Simulation summary

Zn(C2H5)2 adsorbate on the bare Pd(111) surface, coverage 0.95 per nm², reacted: split into ZnC2H5 (on Pd) and C2H5 (on Pd), 1 Zn-C bond opened; vdW-DF2; shortest bond from adsorbate C to surface Pd: 2.12 Å